First-principles data

We ran rev-vdW-DF2 on the band of the bend of CH bonded to two C and Hf (the 2nd highest in wavenumber of 5 such; 2 modes per cell) at the reacting site after the step O-Hf(C5H5)2Cl* + H2O → O-Hf(C5H5)2(OH)* + HCl (earlier: HfCp2Cl2 binds at O-H and loses Cl as HCl) on (101) surface of α-cristobalite SiO2 with 4.9 Q³ silanols/nm² (cell area 1.6 nm²) (remark: such values missed their lab check in r2SCAN+rVV10; the product may have lower forms) and found that its intensity-weighted mean harmonic frequency is 1253 cm-1.